Calculated properties

Calculations on Zr4Pt2CN (space group P-3m1) with GGA-PBEsol yield an elastic constant C33 of 322.7 GPa, an elastic constant C44 of 82.70 GPa, a Poisson's ratio (Hill average) of 0.340, a longitudinal speed of sound in a polycrystal of 5.183 km/s, a transverse speed of sound in a polycrystal of 2.551 km/s and an elastic Debye temperature of 341.0 K.
With GGA-PBEsol, we obtain for Ti₂VC₂Si (space group #186) an elastic constant C33 of 378.1 GPa, an elastic constant C44 of 177.9 GPa, a Poisson's ratio (Hill average) of 0.234, a longitudinal speed of sound in a polycrystal of 8.966 km/s, a transverse speed of sound in a polycrystal of 5.283 km/s and an elastic Debye temperature of 779.5 K.
Calculations on TiNbGaC (space group #187) with GGA-PBEsol yield an elastic constant C33 of 287.5 GPa, an elastic constant C44 of 131.6 GPa, a Poisson's ratio (Hill average) of 0.232, a longitudinal speed of sound in a polycrystal of 6.959 km/s, a transverse speed of sound in a polycrystal of 4.112 km/s and an elastic Debye temperature of 567.2 K.
With GGA-PBEsol, we obtain for ZnCd₃As₈ (space group #164) an elastic constant C33 of 78.42 GPa, an elastic constant C44 of 22.86 GPa, a highest zone-centre vibration of the computed cell of 200.6 cm⁻¹, an energy of mixing from CdAs2 and ZnAs2 in the P-3m1 structure of 9.604 meV/atom, a Poisson's ratio (Hill average) of 0.331 and a longitudinal speed of sound in a polycrystal of 3.533 km/s.
Calculations on Sr₂Zn₃Al (space group #187) with GGA-PBEsol yield an elastic constant C33 of 44.38 GPa, an elastic constant C44 of 25.73 GPa, a Drude plasma energy (mean over directions) of 4.932 eV, a Drude plasma energy (in the basal plane) of 5.136 eV, a Drude plasma energy (along c) of 4.496 eV and a resistivity times mean free path, ρλ (mean over directions) of 12.12 10⁻¹⁶ Ω m².
Calculations on TaNi₆In (space group #187) with GGA-PBEsol yield an elastic constant C33 of 380.1 GPa, an elastic constant C44 of 61.98 GPa, a Poisson's ratio (Hill average) of 0.333, a longitudinal speed of sound in a polycrystal of 5.377 km/s, a transverse speed of sound in a polycrystal of 2.690 km/s and an elastic Debye temperature of 391.2 K.
Calculations on TaMo₇ (space group #123) with HSE yield an elastic constant C33 of 516.2 GPa, an elastic constant C44 of 113.0 GPa, a Poisson's ratio (Hill average) of 0.293, a longitudinal speed of sound in a polycrystal of 6.370 km/s, a transverse speed of sound in a polycrystal of 3.445 km/s and an elastic Debye temperature of 457.3 K.
Calculations on Mg2Y3Al (space group P-3m1) with GGA-PBEsol yield an elastic constant C33 of 120.6 GPa, an elastic constant C44 of 27.07 GPa, a Drude plasma energy (mean over directions) of 3.016 eV, a Drude plasma energy (in the basal plane) of 3.070 eV, a Drude plasma energy (along c) of 2.907 eV and a resistivity times mean free path, ρλ (mean over directions) of 16.75 10⁻¹⁶ Ω m².
Calculations on TiNbGa2As2 (space group P4mm) with GGA-PBEsol yield an elastic constant C33 of 221.7 GPa, an elastic constant C44 of 46.23 GPa, a Poisson's ratio (Hill average) of 0.283, a longitudinal speed of sound in a polycrystal of 5.498 km/s, a transverse speed of sound in a polycrystal of 3.024 km/s and an elastic Debye temperature of 394.2 K.
With GGA-PBEsol, we obtain for Na₂CdTiO₄ (space group #82) an elastic constant C33 of 72.68 GPa, an elastic constant C44 of 33.46 GPa, a Poisson's ratio (Hill average) of 0.353, a longitudinal speed of sound in a polycrystal of 4.978 km/s, a transverse speed of sound in a polycrystal of 2.375 km/s and an elastic Debye temperature of 322.9 K.
Calculations on SrCdCu₂As₂ (space group #164) with GGA-PBEsol yield an elastic constant C33 of 84.47 GPa, an elastic constant C44 of 18.11 GPa, a Poisson's ratio (Hill average) of 0.356, a longitudinal speed of sound in a polycrystal of 3.906 km/s, a transverse speed of sound in a polycrystal of 1.847 km/s and an elastic Debye temperature of 231.7 K.
With GGA-PBEsol, we obtain for YPdAg4 (space group R3m) an elastic constant C33 of 179.8 GPa, an elastic constant C44 of 41.82 GPa, a Poisson's ratio (Hill average) of 0.339, a longitudinal speed of sound in a polycrystal of 4.232 km/s, a transverse speed of sound in a polycrystal of 2.090 km/s and an elastic Debye temperature of 264.9 K.